Computed values

We ran r²SCAN on Ta4C5 in I4/m (remark: the magnetic order is undecided) and found that its max. atomic moment is 0.23 μ_B, its saturation magnetic polarisation Js is 0.00 T, its absolute value of the spin polarization at EF is 0.00 % and its min(E_non-FM) − EFM is -4 meV per magnetic atom.

We ran r²SCAN on CaZnO2 in Pnma and found that its ΔHf is -2.4 eV atom⁻¹.

We ran r²SCAN on a (100) slab of Sr2ZrMoO6 in P21/c (on: cation) (remark: with the H2O split) and found that its cation-site H2O adsorption energy is -2.05 eV and its cation-site adsorption energy of CO relative to that of H2O is 0.66 eV.

When RbY2AgSe4 in Cmcm is calculated with r2SCAN+rVV10, the average volume per atom is 27 Å^3/atom.

We ran RPBE on a (001) slab of CoSiTe in Pbca and found that its H adsorption energy (RPBE) is -0.09 eV.

We ran r²SCAN on a (110) slab of ordered Ba0.2Ca0.8S in I4/mmm and found that its VBM depth below vacuum is 4.4 eV.

When Ba2SrIn2Se6 in C2/m is calculated with HSE06, the calculated min. direct gap is 2.15 eV and the bandgap calculated with spin–orbit coupling (SOC) is 2.03 eV.

We ran r²SCAN on Fe2ReIn in Cmcm (remark: the magnetic order is undecided) and found that its max. atomic moment is 2.88 μ_B, its saturation magnetic polarisation Js is 1.00 T, its absolute value of the spin polarization at EF is 25 % and its min(E_non-FM) − EFM is 0.0 meV per magnetic atom.